formula; symmetry; system; measured; theory; result
BiTe; Fm-3m; -; "a = 6.47 Å (halite, 298 K); BiTe (tsumoite, P-3m1): density = 8.23 g/cm³"; r2SCAN; "a 6.471 Å; mass per unit volume 8.252 g/cc; nearest-neighbor distance averaged over all atoms 3.235 Å; smallest separation between any bismuth atom and another atom 3.235 Å"
ordered SnTe0.25S1.75; No. 156; biaxially strained by +3% in the (0001) plane; -; r2SCAN+D3(BJ); "a 7.653 Å; c-axis length 5.969 Å; mass per unit volume 4.535 g/cc; nearest-neighbor distance averaged over all atoms 2.629 Å; d_min(Te–first shell) 2.877 Å; largest Te–ligand distance in the first coordination shell 2.877 Å"
La2 P1 Pt8; No. 38; -; -; r2SCAN; "a 4.280 Å; b-axis length 17.59 Å; c-axis length 5.447 Å; mass per unit volume 15.14 g/cc; nearest-neighbor distance averaged over all atoms 2.565 Å; d_min(P–first shell) 2.227 Å"
Cr2 Pd1 Se6; No. 162; 2 GPa; -; PBEsol; "a 6.075 Å; c-axis length 5.242 Å; mass per unit volume 6.780 g/cc; nearest-neighbor distance averaged over all atoms 2.452 Å; Se-site bond length averaged over the 3 nearest neighbours 2.469 Å"
Br2 Cl2 Cr1 Rb2; No. 139; FM state; -; PBEsol; "a 4.966 Å; c-axis length 16.60 Å; mass per unit volume 3.680 g/cc; nearest-neighbor distance averaged over all atoms 2.763 Å"
SbAl3N2P2; P3m1; -; -; r2SCAN; "a 3.232 Å; c-axis length 13.86 Å; mass per unit volume 3.878 g/cc; nearest-neighbor distance averaged over all atoms 2.057 Å"
Ca1 F6 Mn1; No. 148; -; a = 5.21, c = 14.13 Å (LiSbF6 type), density = 3.07 g/cm³ (LiSbF6 type, powder, X-ray density); r2SCAN; "a 5.142 Å; c-axis length 14.27 Å; mass per unit volume 3.187 g/cc; nearest-neighbor distance averaged over all atoms 1.869 Å; smallest separation between any manganese atom and another atom 1.811 Å"
RuCu3Al3; R3m; -; -; r2SCAN; "a 2.761 Å; c-axis length 42.51 Å; mass per unit volume 6.614 g/cc; nearest-neighbor distance averaged over all atoms 2.562 Å; d_min(Ru–first shell) 2.565 Å; largest Ru–ligand distance in the first coordination shell 2.761 Å"